Simulation summary

- amorphous SiO2 with 4.1 OH per nm², reaction [C2H5O]* + MoCl5 → Cl* + [C2H5O]MoCl4 at a full inhibitor layer of ethanol (bound by EtOH + OH* → C2H5O* + H2O; 3.4 per nm²), 1.45 nm² cell, gas at 10 Pa: transition-state theory on HSE06-D3(BJ)//r2SCAN+rVV10 (remark: not checked against measurements; one patch of a glass that a learned potential made; the slab has a lower form; with estimated vibrations) log10 of the site-normalised net rate (s⁻¹) at 250 °C, parallel reactions not considered -5.9, log10 of the site-normalised net rate (s⁻¹) at 400 °C, parallel reactions not considered -4.9, log10 of the site-normalised net rate (s⁻¹) at 550 °C, parallel reactions not considered -4.3
- bare Ru(0001) slab, reaction Ru(PhEt)(Et-chd) → Ru(PhEt)* + Et-chd* (Ru(PhEt)(Et-chd) = (1-ethyl-1,4-cyclohexadiene)(ethylbenzene)ruthenium) at a full inhibitor layer of (dimethylamino)trimethylsilane (bound by SiMe3(NMe2) → SiC5H14N* + ½ H2; 1.9 per nm²), less one molecule per cell,, 1.57 nm² cell, gas at 10 Pa: transition-state theory on r2SCAN+rVV10 (remark: not checked against measurements; a by-product's leaving isn't counted; from a constrained structure, not a true saddle; the inhibitors move aside, over an unknown barrier; the product can fall back, so it assumes a further step that takes 1 s; with estimated vibrations) log10 of the site-normalised net rate (s⁻¹) at 150 °C, parallel reactions not considered -1.6, log10 of the site-normalised net rate (s⁻¹) at 250 °C, parallel reactions not considered -1.6, log10 of the site-normalised net rate (s⁻¹) at 350 °C, parallel reactions not considered -1.6